Calculated properties

B-Nb$_{2}$O$_{5}$ (space group C2/c, No. 15), In on the Nb site
functional: DD-RSH-CAM
off-center displacement of In (charge state 0): 0.11 angstrom